Crystal  Space group  Case  Functional  Remark  Result
a single Mo adatom on Ta(110) with Ti in a quarter of its top layer  -  -  DFT (PBEsol)  the same calculation in r2SCAN+rVV10 missed its lab check on metal adatoms; the added element's arrangement is assumed  E_ads (vs. isolated atom, negative = bound) -5.856 eV
formation of Cr(OH)₂Cl₂ from CrO₂Cl₂ and H₂ via gas-phase addition  -  -  transition-state theory with Eckart tunneling on PW6B95-D3(BJ)//ωB97X-D3(BJ)  not checked against measurements; needs a change of spin, so may be far slower; may be far slower at low pressure; a path in another spin may be far faster  log10 of the high-pressure-limit rate constant (cm³ molecule⁻¹ s⁻¹) for the singlet pathway at 100 °C -29.1; log10 of the high-pressure-limit rate constant (cm³ molecule⁻¹ s⁻¹) for the singlet pathway at 200 °C -25.9; log10 of the high-pressure-limit rate constant (cm³ molecule⁻¹ s⁻¹) for the singlet pathway at 300 °C -23.6; log10 of the high-pressure-limit rate constant (cm³ molecule⁻¹ s⁻¹) for the singlet pathway at 400 °C -22.0
otherwise H-covered Si(001)-2×1, strained by +3.0% in its plane  -  reaction Cl* + H* → HCl(g) (recombinative desorption) at the two atoms of one dimer (Si-Cl and Si-H), 2.51 nm² cell  RPBE//r2SCAN+rVV10  not checked against measurements  ΔE_rxn (separated products) 2.51 eV; reaction energy ΔE before by-product desorption, products adsorbed 2.46 eV; E_des (product) 0.05 eV
adsorbate-free monoclinic HfO₂(-111)  -  one impact of a neutral 50 eV Ar atom, incident along the normal, on a line that passes 0.80 Å from O 1.2 Å below the top and 1.59 Å from Hf 1.2 Å below the top, slab at 0 K, at the moment of the greatest force on the projectile  PBEsol on r2SCAN geometries  not checked against measurements; one trajectory, not a mean  system potential energy measured from that of the unperturbed target and the free projectile 20.22 eV
α-quartz SiO2  P3221  F on O's site next to a vacancy of Si, charge 0, C1 symmetry, local vibrational mode: the 2nd highest of 2, mainly a stretch of Si-F, in a phonon gap  RPBE at r2SCAN's lattice  its lab check passed, but had no case like this  vibrational frequency in the harmonic approximation 932 cm⁻¹
tetragonal (P42/nmc) HfO2 with Y on 6.25% of the cation sites, compensating vacancies on 1.56% of the O sites and uncompensated vacancies on 1.56% of the O sites  -  stress-free, one quasi-random Hf30Y2O62 cell  HSE06 on r2SCAN+rVV10 geometries  the same calculation in r2SCAN+rVV10 missed its lab check; the tetragonal cell is distorted, and is tetragonal only on average  relative energy with respect to the ferroelectric Pca2_1 phase 26.7 meV per formula unit
OH/Al₃Ta(110) adlayer system with Al termination  -  1.4 nm² surface supercell  optB88-vdW//rev-vdW-DF2  not checked against measurements; the surface itself rearranges; lies above a mixture of thinner and denser layers in rev-vdW-DF2  E_form per adsorbate (mean, 6.5 nm⁻², reference states H₂O(g), H₂(g)) -1.55 eV; E_form per adsorbate (mean, 8.6 nm⁻², reference states H₂O(g), H₂(g)) -1.52 eV; E_form per adsorbate (mean, 10.8 nm⁻², reference states H₂O(g), H₂(g)) -1.55 eV; E_form per adsorbate (mean, 15.1 nm⁻², reference states H₂O(g), H₂(g)) -1.39 eV
ZnTe  F-43m  Mg on Zn's site at the intrinsic stacking fault on (111), charge 0  r2SCAN meta-GGA  not checked against measurements  segregation energy at the site closest to the fault plane (negative = bound) -0.027 eV; Δγ per 1% of sites (dilute random solution estimate) -0.3 mJ/m²
an O vacancy near the interface of amorphous Al2O3 on amorphous InGaZnO4  -  2.4 Å into the amorphous InGaZnO4 from interface 1, at a site bonded to 2 Ga + 1 Zn  TASK  one site in one model; shallow levels aren't counted; a nearby site is lower; a lower state of another sort isn't counted; a lower structure may be missing  q(E_F = E_VBM), a-InGaZnO₄ 2 e; equilibrium charge state at E_F = E_C in a-InGaZnO₄ 0.00 e
GaF₃(01-12) at its fivefold site  -  reaction Ga* + 3 F* + Zn(C2H5)2(g) → Ga vacancy + GaF2(C2H5)(g) + ZnF(C2H5)(g) at a top Ga atom (originally bonded to 5 F), surface unit cell of 2.01 nm²  ωB97M-V//r2SCAN+rVV10  r2SCAN+rVV10 missed its lab check on which materials etch  net reaction energy per atom removed 3.82 eV
the gas-phase dissociative electron attachment e⁻ + GaH(OH2) → Ga(OH2)⁻ (as loosely held pieces) + H  -  -  PBE0-D3(BJ)//ωB97X-D3(BJ)  not checked against measurements  thermodynamic threshold (T = 0 K) 2.21 eV
gas-phase DEA reaction GaCl₂(OCH₂CF₃) + e⁻ → GaCl(OCH₂CF₃) + Cl⁻  -  -  PBE0-D3(BJ)//ωB97X-D3(BJ)  not checked against measurements  thermodynamic threshold (T = 0 K) 0.61 eV
bare α-Al2O3(1-102)  -  recoil ejection of O from the surface, outermost O atom with 3 O-Al bonds to the surface, recoil along the outward surface normal, 1.22 nm² cell, 0 K  PBEsol on r2SCAN geometries  not checked against measurements  rigid dissociation energy for loss of neutral O (no atoms relaxed) 9.64 eV
amorphous InGaZnO4 of low density (5.53 g/cm³)  -  Ga atom (bonded to 4 O; 3.51 Å from the defect) at interstitial H (charge -1; as H on metal; nearest metals In at 1.7 Å, Ga at 2.9 Å, In at 2.9 Å, Ga at 3.4 Å and Ga at 3.5 Å)  r2SCAN meta-GGA  such values missed their lab check; a learned potential made the glass; usually not the lowest form at this charge; includes a lasting rearrangement of the glass  NQCC C_Q for Ga-71 18.2 MHz; asymmetry parameter η of the electric field gradient tensor 0.66
O interstitial in amorphous In-Ga-Zn-O (In:Ga:Zn = 3:1:2)  -  site with a peroxide configuration at q = 0, O–Zn = 2.16 Å and O–In = 2.21, 2.40 Å on one O, O–In = 2.12, 2.25 Å on the other  HSE06 hybrid DFT  a learned potential made the glass; not checked against measurements, and a related check on crystals missed; the RPA puts such levels lower in energy; one site in one model; includes a lasting rearrangement of the glass  (0/2-) level's depth below the conduction band minimum 0.88 eV
bare (100) face of TiN  -  reaction Ru(EtCp)2 → C14H17Ru* + H* (by C-H scission, on the surface's metal atoms; Ru(EtCp)2 = bis(ethylcyclopentadienyl)ruthenium) at a full inhibitor layer of 3-hexyne (bound by hexyne → C6H9* + ½ H2; 2.8 per nm²), less one molecule per cell,, 10 Pa gas pressure, 1.78 nm² cell  transition-state theory on optB88-vdW//r2SCAN+rVV10  not checked against measurements; assumes that the H is carried off; its electronic state is in doubt; with estimated vibrations  log10 of the net rate per site in s⁻¹ at 150 °C, ignoring competing reactions -7.6; log10 of the net rate per site in s⁻¹ at 250 °C, ignoring competing reactions -6.2; log10 of the net rate per site in s⁻¹ at 350 °C, ignoring competing reactions -5.4